At the DFT-LDA level, monoclinic GaAlCu4S6 (space group Cm, #8) shows an electronic DOS in a window of about ±0.4 eV centered on the Fermi energy of 0.508 states/eV per atom.
According to AM05, tetragonal CuLaBaO4 (space group I4mm, #107) has an electronic DOS in a window of about ±0.2 eV centered on the Fermi energy of 0.274 states/eV per atom.
At the rVV10 level, monoclinic Pt3TiS3Se5 (space group Pm, #6) (with the lattice vectors of ZrPt3S3Se5) shows a computed bandgap energy of 0.00 eV.
At the SCAN level, hexagonal Al3Zn (space group P-6m2, #187) shows a heat of formation of 0.03 eV/atom.
At the WC level, TiAs (space group P-6m2) (-1% biaxial strain in the (0001) plane) shows a net magnetic moment μ of 0.37 μB/atom.
At the hybrid DFT (HSE06) level, cubic PbZrBa2O6 (space group Fm-3m, #225) (uniaxial ε_[111] = +1%, ε⊥ = 0) shows a computed bandgap energy of 3.73 eV.
At the DFT (r2SCAN) level, tetragonal CdLiPTe4 (space group I-4, #82) shows a heat of formation of -0.31 eV/atom.
According to DFT (r2SCAN), SrNiCu2 (space group R3m) has a mean atomic volume of 19.0 Å³/atom.
According to DFT (r2SCAN), hexagonal ZnTa4GeC2 (space group P-6m2, #187) (with the lattice vectors of V4ZnGeC2) has a 300 K lattice-scattering resistivity in the basal plane of 28.82 micro-ohm cm, a phonon-limited electrical resistivity ρc at room temperature of 48.92 micro-ohm cm, a dimensionless electron–phonon coupling λel-ph of 0.642 and an electronic MFP λe (T = 300 K) of 4.098 nm.
According to DFT (PBEsol), tetragonal Sn2GeSi (space group P-4m2, #115) (-1.5% equibiaxial strain in (001), other strain components zero) has a computed bandgap energy of 0.00 eV.
At the DFT (r2SCAN) level, orthorhombic ZnSrOTe (space group Cmc2_1, #36) shows an effective mass of electrons of 0.22 m0.
At the hybrid DFT (HSE06) level, Ti4TaWAl6 (space group C2/m) shows a heat of formation of -0.35 eV/atom.
At the DFT (r2SCAN) level, orthorhombic selenium dioxide (space group Fdd2, #43) shows a computed lowest direct band-gap energy E_dir of 3.703 eV.
At the DFT (PBEsol) level, Pd3Hg (space group I4/mmm) shows a mean atomic volume of 15.7 Å³/atom.
According to DFT-LDA, rhombohedral GeAs2Te4 (space group R-3m, #166) (uniaxially strained by -2.4% along [1-100]) has a lowest optical-branch frequency at the BZ center (negative for an imaginary mode) of -30.45 1/cm.
According to DFT (r2SCAN), tetragonal CuCd5 (space group P4/mmm, #123) (with the lattice vectors of Au5Cu) (remark: without LO-TO splitting) has a highest Γ-point phonon frequency of 214 1/cm.